| formula | symmetry | method | result |
|---|---|---|---|
| Ba2ReO3N | Immm | DFT (r2SCAN) | mass density 8.13 g/cm³; E_coh 5.65 eV/atom |
| Li₂B₂H₇(BH₄) | P1, triclinic | DFT (PBE) | V/N 11 Å3/atom |
| Li2MnF4 | C2/m | r²SCAN+U | calculated electronic band gap 4.6 eV |
| KSiBO₄ | C2, monoclinic | hybrid DFT (HSE06) | calculated electronic band gap 6.6 eV |